MoWS3Se (P3m1, trigonal), S_Se (q = 0), simulation box of 24 atoms by PBE0@PBE -> theoretical largest Eg near the Fermi energy 2.088 eV, theoretical occupied-unoccupied gap 2.088 eV
manganese selenide MnSe (C2/m, monoclinic), Se_i (q = 0), (11-20)-oriented, in-plane biaxial strain of +2%, supercell size 36 atoms by PBEsol (remark: doubtful) -> total spin magnetic moment of the cell 0.000 μ_B